Simulation summary

DFT (PBEsol) gives the (621) surface of PrH3 in C2/m a γ_surf of 0.9 J m⁻².
r2SCAN meta-GGA gives Ag2GaAlO4 in No. 12 a V/N of 11 Å^3/atom.
r²SCAN+rVV10 gives Ag4CoS3 in P21/c a V/N of 18 Å^3/atom.
r2SCAN meta-GGA predicts that InMoO in No. 147 has a V/N of 17 Å^3/atom.